compound  space group  case  method  remark  result
iodine transfer from adsorbed SiI₃CH₃ to the Si-terminated HfSi(210) surface (b < c < a setting) to form adsorbed SiI₂CH₃  -  -  r²SCAN+rVV10//rev-vdW-DF2  not checked against measurements; an adsorbate has partly split  reaction energy (each species adsorbed separately) -0.95 eV
a-InGaZnO₄ model prepared by cooling at 3 K/ps  -  17 O atoms (those within 4 Å of the defect) at an O vacancy with one H 2.1 Å away (charge -1; as H on metal; the missing O was bonded to 2 In, 1 Ga and 1 Zn; the metals nearest to the vacant site are In at 1.3 Å, In at 2.1 Å, Ga at 2.3 Å, Zn at 2.7 Å and Ga at 3.4 Å)  r2SCAN  not checked against measurements; a learned potential made the glass; metals trap two of the electrons, and in HSE06 such forms are almost never as stable as charge +1; without the cell's charged background, about 0.2 eV higher per unit of positive charge  mean initial-state O 1s binding-energy shift (relative to the same atoms without the defect) 0.09 eV
Cu2O  Pn-3m  N on O's site next to N on O's site, in its lowest form at each charge  r2SCAN  the spin is unsure; the supercell may bias an open shell's anisotropy; not checked against measurements  slope of the formation energy with tensile biaxial strain in the (001) plane (charge +1, Fermi level at the valence band top, minimum over orientations) -37 meV/%; slope of the formation energy with tensile biaxial strain in the (001) plane (charge +1, Fermi level at the valence band top, maximum over orientations) 56 meV/%; slope of the formation energy with tensile strain under uniaxial stress along [110] (charge +1, Fermi level at the valence band top, minimum over orientations) -12 meV/%; slope of the formation energy with tensile strain under uniaxial stress along [110] (charge +1, Fermi level at the valence band top, maximum over orientations) 12 meV/%
amorphous ternary oxide containing indium and gallium in a mole ratio of 1 to 2  -  O atom (bonded to 3 Ga at 1.81 to 1.91 Å), melt-quench model no. 7, without defects  LAK on r²SCAN geometries  such values missed their lab check; a learned potential made the glass  quadrupole coupling C_Q of ¹⁷O 4.34 MHz
monoclinic HfO₂  P2₁/c  W_Hf-Sn_Hf pair, charge -2, spin 1, about C1 symmetry, nucleus: Sn with 4 O at 2.16 to 2.47 Å, part of the defect, 3.25 Å from the atom with the most spin  r²SCAN on HSE06 geometries  the isotropic part lacks core polarization  isotropic ¹¹⁹Sn hyperfine coupling a 18.1 MHz; axial ¹¹⁹Sn hyperfine coupling b (A∥ = a + 2b) -3.98 MHz
4H-SiC  -  v_C-S_C pair, on a hexagonal C lattice site and a quasi-cubic C lattice site, respectively, total spin moment 0 μB in the +2 charge state and 1 μB in the +1 charge state  HSE06  such values missed their lab check  emission width at 0 K (electron capture at charge +2) 0.36 eV; emission width at 0 K (hole capture at charge +1) 0.36 eV
unsupported 6-cation-layer ZrO₂ (100) slab cleaved from the centrosymmetric orthorhombic Pbcn phase  -  Miller indices referred to a 5.0 × 5.6 × 5.2 Å cell, NH substituted for O, 1 per 29 Å² surface cell on each side  r²SCAN+rVV10  not checked against measurements; the Pbcn crystal isn't quite a minimum; it may have no barrier to the lower form; only metastable  mean cation Bader charge in cation layer 1 (counted from the surface, mean of both faces) 2.55 e; mean cation Bader charge in cation layer 2 (counted from the surface, mean of both faces) 2.63 e; mean cation Bader charge in cation layer 3 (counted from the surface, mean of both faces) 2.68 e
restructured fluorinated hexagonal-La₂O₃(0001) slab with F, after exchanging 2.5 O per nm² for 2 F each  -  removal of one surface atom as LaF3(g), surface area of 1.20 nm² per cell  r²SCAN+rVV10  not checked against measurements; a rebuilt layer, which a real surface needn't reach; an upper bound  removal energy (at the easiest site found, with any ligands taken from the surface) 5.26 eV
SiO₂/Si(110) stack  -  Si atom (bonded to 1 O at 1.72 Å, 1 H at 1.73 Å and 3 Si at 2.32 to 2.36 Å; bonded to the added H; 1.2 Å into the Si from the interface) at interstitial H (charge -1; 2.6 Å into the Si from the interface) in a stack  PBEsol ΔSCF on HSE06 geometries  atoms' shifts narrowly missed their lab check; one small model of the interface; the frozen core made Si's shifts 12% too large in test molecules  core-level Si 2p binding-energy shift (relative to the mean line inside the Si without the defect) -0.21 eV; initial-state part of the Si 2p shift (relative to the mean line inside the Si without the defect) -0.49 eV; final-state (screening) part of the Si 2p shift (relative to the mean line inside the Si without the defect) 0.28 eV
Be-substituted Si₃Ge (P-4m2, 2.08% of Si atoms replaced, dopant density 7.5×10²⁰ cm⁻³)  -  ordered alloy, periodic neutral dopants, 2Si+2Ge neighbor site, undoped r2SCAN lattice parameters, site sym. mm2, w/o SOC  LAK on r²SCAN geometries  not checked against measurements; another form is close in energy, and other methods may prefer it  band velocity relative to the undoped band's (corrected for the array's band folding, at the Fermi surface) 0.94; spectral weight kept by the unfolded band (at the Fermi surface) 79 %; share of the band on Be (at the Fermi surface) 6.0 %; share of the band on the replaced atom before doping (at the Fermi surface) 1.4 %
MgZn7Se8  F-43m  C on Se's site, an ordered alloy, on the 16e site with 3 Zn + 1 Mg neighbours at a mean 2.47 Å  HSE06  a charge may not be stable; the host's gap may be too narrow  transition level above valence band (+2/+1) 0.18 eV; transition level below conduction band (+2/+1) 2.31 eV; transition level above valence band (+1/0) 0.46 eV; transition level below conduction band (+1/0) 2.04 eV; transition level above valence band (0/-1) 0.57 eV; transition level below conduction band (0/-1) 1.92 eV
elementary step Co(CH₂CHCH₂)(CO)₃* → Co(CH₂CHCH₂)(CO)₂* + CO* on CoSi(100) (Co/Si termination) precovered with 2.6 CH₂CHCH₂ per nm²  -  in-plane cell area 1.56 nm²  harmonic transition-state theory on RPBE//rev-vdW-DF2  the barrier may be too high, as the path starts above the reactants' lowest state; any barrier to entering the layer is left out; may be too fast, as any rise to the separated fragments isn't counted  log10 of the reaction probability per collision from the gas (300 °C, if the layer doesn't block it) -23.6
diamond-cubic Ge  Fd-3m  interstitial Cr, charge +1, 5 unpaired electrons, no free-carrier scattering, 1e20 defects/cm³  PBEsol (partly with r²SCAN force constants) + T-matrix and Boltzmann transport  the same calculation in r2SCAN missed its lab check on dopants that give free carriers; leaves out scattering by the defect's spin or reorientation; the host's gap nearly or wholly closes in this functional; rough, as an atom is too loosely held to be harmonic; sensitive to a small gap between the defect's levels  lattice thermal conductivity at 300 K (free paths limited by boundaries to 20 nm) 5.61 W/(m K); lattice thermal conductivity at 300 K (free paths limited by boundaries to 100 nm) 9.93 W/(m K); lattice thermal conductivity at 300 K (free paths limited by boundaries to 1000 nm) 15.2 W/(m K)
interstitial Co in amorphous Hf₂Si₂O₅N₂  -  averaged over the lowest-energy site in each cell  r2SCAN  not checked against measurements; a learned potential made the glass  transition level above valence band (+2/+1) 1.84 eV; transition level above valence band (+1/0) 2.18 eV; transition level above valence band (0/-1) 2.59 eV
reaction Co(tmeda)Cl2* → Co(CH3N(CH2)CH2CH2N(CH3)CH3)Cl2* + H* on Si-terminated CoSi2(111) precovered with 8.1 H per nm²  -  1.49 nm² cell, tmeda: tetramethylethylenediamine  harmonic transition-state theory on r²SCAN+rVV10//rev-vdW-DF2  the same calculation in rev-vdW-DF2 missed its lab check on clean surfaces' barriers; an adsorbed state may be short-lived; it may split as it lands; the layer has a lower arrangement that the search missed; the barrier may be far too high, as the path may not begin at the reactant's lowest pose; may be too fast, as any rise to the separated fragments isn't counted  log10 of the forward rate constant in s⁻¹ (200 °C) -17.0; log10 of the forward rate constant in s⁻¹ (300 °C) -11.5; log10 of the forward rate constant in s⁻¹ (400 °C) -7.7
BN in the cubic F-43m structure with 3.12% of the B atoms replaced by Be (2.7×10²¹ cm⁻³)  -  periodic neutral impurities, r2SCAN lattice of the undoped host, spin-orbit coupling neglected  TASK on r²SCAN geometries  the same calculation in HSE06 missed its lab check  optical effective mass of the holes 0.729 m_e; unscreened plasma energy 2.24 eV